optB88-vdW//rev-vdW-DF2 run on reaction CH3C(CH2)CH2* → tmm* + H* on Al/Cu-terminated η2-CuAl(001) (axes b < c < a), tmm: trimethylenemethane (remark: not checked against measurements) finished: reaction energy (each species adsorbed separately) = -0.36 eV
rev-vdW-DF2 run on amorphous SiO2 surface with 4.1 OH groups per nm², band of the symmetric C-H stretch of CH2 bonded to C and O (mixed with the symmetric C-H stretch of CH3 bonded to C; one mode per cell) at the reacting site after the step O-H* + SiMe3(OEt) → O-SiMe2(OEt)* + CH4, in-plane cell area of 1.5 nm² (remark: one small patch, and a learned potential made the glass; the product may have lower forms) finished: mean length of the stretching bonds = 1.104 Å
PBEsol on HSE06 geometries run on monoclinic HfO2, Rh replacing Hf (Rh_Hf), charge +2, spin 3/2, about C1 symmetry, nucleus: O with 1 Rh at 2.13 Å and 3 Hf at 2.20 to 2.45 Å, 2.13 Å from the atom with the most spin (remark: a lower, rearranged state exists) finished: isotropic ¹⁷O hyperfine coupling a = -3.25 MHz, axial ¹⁷O hyperfine coupling b (A∥ = a + 2b) = -2.48 MHz, quadrupole coupling eQVzz/h of ¹⁷O = -4.46 MHz, net spin on the atom (in its Voronoi cell) = 0.059 electrons
DFT (r2SCAN) run on C-type Y2O3, Hf replacing Y next to a native O interstitial (Hf_Y–O_i), lowest-energy configuration for each charge state (remark: not checked against measurements) finished: lowest principal value of the elastic dipole (positive if it expands the crystal) (charge +1, Fermi level at the valence band top) = -6.6 eV, middle principal value of the elastic dipole (positive if it expands the crystal) (charge +1, Fermi level at the valence band top) = 0.6 eV, highest principal value of the elastic dipole (positive if it expands the crystal) (charge +1, Fermi level at the valence band top) = 5.0 eV
r2SCAN+rVV10//rev-vdW-DF2 run on CH3CH2CH adsorbed on Si-terminated Mo5Si3(110) (remark: the same calculation in rev-vdW-DF2 missed its lab check) finished: formation energy (against CH4(g) and H2(g)) = 1.90 eV
DFT (LDA) run on P21/c monoclinic Hf0.5Zr0.5O2 with 3.12% Al and 3.12% Gd cation-site substitution and 1.56% compensating O-site vacancies, cell and ions relaxed to zero stress, single Hf15Zr15AlGdO63 SQS cell (remark: not checked against measurements) finished: shortest edge of the pseudocubic cell = 5.079 Å, middle edge of the pseudocubic cell = 5.155 Å, longest edge of the pseudocubic cell = 5.219 Å
DFT (r2SCAN) run on polar Pca2₁ phase of Hf0.5Zr0.5O2 with 12.5 cat.% Ce, εxx = εyy = 0% referred to the polar phase's (111) plane, this phase's own lowest-energy orientation, one SQS realization, Hf14Zr14Ce4O64 (remark: not checked against measurements) finished: energy relative to the polar Pca21 film = 0.0 meV per formula unit
RPBE on r2SCAN geometries run on TaSi2 [P6222], dissolved Nb, rich limits set by the pure elements or spontaneous vacancies, ignoring other compounds (remark: not checked against measurements) finished: equilibrium activation energy of diffusion as an interstitial, from its most stable site (Ta-rich) = 6.31 eV, equilibrium activation energy of diffusion as an interstitial, from its most stable site (Si-rich) = 7.65 eV